crystal	space group	case	functional	remark	result
bare W(110)	-	band of the W-C stretch of CH bonded to two C and W (mixed with the skeletal bend at CH bonded to two C and two W; skeletal bend at CH bonded to two C and W; the lower in wavenumber of 2 such; one mode per cell) at the reacting site after the step aniline → NHPh* + H* (aniline dissociates at a bond to H), 1.1 nm² cell	PBEsol	not checked against measurements; the product may have lower forms	infrared intensity (per cell, field normal to the surface) 0.0 km/mol
ZnF2 (110)	-	ligand transfer F* + AlCl(CH3)2 → Cl* + AlF(CH3)2, which hands Cl to a top Zn atom (originally bonded to 5 F; already with 1 Cl in place of as many F), A = 1.65 nm² per surface cell	RPBE//r2SCAN+rVV10	not checked against measurements; other bonds change too; the product has a lower form	reaction energy (from the separated reactants to the separated products) 0.45 eV; desorption energy of the gaseous product 0.36 eV
Si(100)-(2×1):H with one H per dimer atom	-	etch step (*Si)2(*SiH)SiH + F2(g) → (*Si)2SiHF + *SiHF (F2 breaking the Si-Si dimer bond; biaxially strained by +2%), 1.23 nm² slab model	r2SCAN+rVV10	-	length of the new Si-F bond in the product (shorter of two) 1.60 Å; length of the new Si-F bond in the product (longer of two) 1.60 Å
aluminium nitride	-	W on the Al site (W_Al), charge +2, spin 1/2, about Cs symmetry, nucleus: W with 4 N at 1.90 to 1.96 Å, part of the defect and with the most spin	DD-PBE0 on HSE06 geometries	transition-metal guests' couplings missed their lab check; the orbital term is left out, and may be large; the isotropic part lacks core polarization	axial ¹⁸³W hyperfine coupling b (A∥ = a + 2b) 27.2 MHz
amorphous InZnO_x (In/Zn = 1/2)	-	O atom (bonded to 1 In and 4 Zn; to 1 In and 3 Zn without the defect; 3.03 Å from the defect) at an O vacancy holding one H (charge -1; as H on metal; the missing O was bonded to 4 Zn; nearest metals Zn at 1.7 Å, Zn at 1.8 Å, Zn at 2.3 Å, Zn at 3.2 Å and Zn at 3.4 Å)	r2SCAN	such values missed their lab check; a learned potential made the glass; it may ionize in a larger cell; metals trap two of the electrons, and in HSE06 such forms are almost never as stable as charge +1; includes a lasting rearrangement of the glass	quadrupole coupling C_Q of ¹⁷O -3.36 MHz; field-gradient asymmetry η 0.80
Si-doped GaSb (F-43m, 5.5×10²⁰ cm⁻³, 3.12% of Sb sites substituted)	-	periodic dopant array, charge state q = 0, cell fixed to the undoped r2SCAN+rVV10 lattice, no SOC	LAK on r2SCAN geometries	not checked against measurements	Fermi level below the valence band edge 0.251 eV; Fermi level below the conduction band edge 1.007 eV
ordered Hf0.5Zr0.5O2	#7	W on the Hf site (W_Hf), polar orthorhombic phase, Hf and Zr in alternate (001) planes, charge 0, spin 1, about C1 symmetry, nucleus: O with 1 Hf at 2.05 Å, 1 W at 2.12 Å and 1 Zr at 2.13 Å, 2.12 Å from the atom with the most spin	HSE06	-	isotropic ¹⁷O hyperfine coupling a 0.64 MHz; axial ¹⁷O hyperfine coupling b (A∥ = a + 2b) 1.85 MHz; quadrupole coupling eQVzz/h of ¹⁷O 2.47 MHz; field-gradient asymmetry η 0.89; net spin on the atom (in its Voronoi cell) 0.057 electrons; net p spin on the atom (in its PAW sphere) 0.012 electrons
baddeleyite-type hafnium(IV) oxide	-	Nb on the Hf site (Nb_Hf), charge 0, spin 1/2, about C1 symmetry, nucleus: O with 1 Nb at 2.00 Å and 2 Hf at 2.07 to 2.13 Å, 2.0 Å from the atom with the most spin	r2SCAN on HSE06 geometries	the sign means little, as η is near 1	quadrupole coupling eQVzz/h of ¹⁷O 1.45 MHz